Simulation summary

r²SCAN gives LaMgCo2Ge2 (space group #99) a mean spins with what they induce (Co) of 0.96 μB. r²SCAN gives Mn2CrTaO6 (space group #146) a mean spins with what they induce (Cr) of 2.93 μB. r²SCAN+U gives K2MnF4 (space group #139) a mean spins with what they induce (Mn) of 5 μB. r²SCAN gives NbVS2 (space group #62) (remark: With all its spins parallel, the crystal lies 65 meV per spin above this order in r2SCAN, which is far less than in the model. So its spins don't follow the model, and none of these values can be relied on) a mean spins with what they induce (V) of 1.03 μB. r²SCAN predicts that FeNiAl2 (space group P4/mmm) has a mean spins with what they induce (Fe) of 1.05 μB. r²SCAN+rVV10 gives FrGdTe4 (space group #125) a mean spins with what they induce (Gd) of 7 μB. r²SCAN gives Ba2AgF6 (space group #64) a mean spins with what they induce (Ag) of 1 μB. r²SCAN predicts that C2H8Cl3MnN (space group #14) has a mean spins with what they induce (Mn) of 4.98 μB. r²SCAN predicts that Rb2RhCl2F4 (space group I4/mmm) has a mean spins with what they induce (Rh) of 1 μB. r²SCAN+U+rVV10 gives Cs2HgMnCl6 (space group #225) a mean spins with what they induce (Mn) of 5 μB. r²SCAN+rVV10 predicts that Cs2RhVS4 (space group #70) has a mean spins with what they induce (Rh) of 2 μB. r²SCAN+U+rVV10 gives CrOCl (space group Pmmn) a mean spins with what they induce (Cr) of 3 μB. r²SCAN+U predicts that FeTi2O2(PO4)2 (space group #14) has a mean spins with what they induce (Fe) of 4 μB. r²SCAN+U+rVV10 predicts that In2VCl2F2 (space group #12) has a mean spins with what they induce (V) of 3 μB. r²SCAN+U gives LiCrV2O7 (space group C2) a mean spins with what they induce (Cr) of 3 μB. r²SCAN+U gives SrNiRuO6 (space group #5) a mean spins with what they induce (Ru) of 2 μB. r²SCAN gives Cs3TlCr2Br9 (space group #164) a mean spins with what they induce (Cr) of 3.5 μB. r²SCAN+U gives ZnCoF4 (space group #14) a mean spins with what they induce (Co) of 3 μB. r²SCAN+U gives MgMnF4 (space group #65) a mean spins with what they induce (Mn) of 5 μB. r²SCAN predicts that CrO (space group #66) has a mean spins with what they induce (Cr) of 3.58 μB. r²SCAN gives Ba3Fe2MoO9 (space group #164) a mean spins with what they induce (Fe) of 4.72 μB. r²SCAN+U+rVV10 predicts that Cs2VIBr5 (space group #107) has a mean spins with what they induce (V) of 1 μB. r²SCAN+U gives Sr4CoSbO8 (space group #65) a mean spins with what they induce (Co) of 4 μB. r²SCAN predicts that PbRhTeO6 (space group #163) has a mean spins with what they induce (Rh) of 1 μB. r²SCAN gives Y2MnCuC (space group P4/mmm) a mean spins with what they induce (Mn) of 2.34 μB. r²SCAN gives Sr2Ag(AsO4)2 (space group C2/m) a mean spins with what they induce (Ag) of 1 μB. r²SCAN+U+rVV10 gives Cs2NaMoBr6 (space group #225) a mean spins with what they induce (Mo) of 3 μB. r²SCAN gives GdYCu2O2S2 (space group #99) a mean spins with what they induce (Gd) of 7 μB. r²SCAN+U+rVV10 predicts that C2H14CuF8N2O4V2 (space group P-1) has a mean spins with what they induce (Cu) of 1 μB and a mean spins with what they induce (V) of 1 μB. r²SCAN predicts that RaCo2N2 (space group I4/mcm) (remark: With all its spins parallel, the crystal lies 4.7 meV per spin above this order in r2SCAN, which is far less than in the model. So its spins don't follow the model, and none of these values can be relied on) has a mean spins with what they induce (Co) of 0.55 μB. r²SCAN predicts that La3ZrZn4 (space group P4/mmm) has a mean spins with what they induce (Zr) of 0.61 μB. r²SCAN gives GdSiO (space group #166) a mean spins with what they induce (Gd) of 7 μB.